Computed values

- (2×1)-reconstructed Si(100) surface with each dimer capped by one NH2 and one H and all NH2 on the same side of the row, band of the Mo-N stretch of NH bonded to Mo and Si (mixed with the Si-N stretch of NH bonded to Mo and Si; one mode per cell) at the reacting site after the step N-H* + MoO2Cl2 → N-MoO2Cl* + HCl, 1.2 nm² supercell: rev-vdW-DF2 (remark: the product may have lower forms) mean length of the bonds involved in the stretch 1.912 Å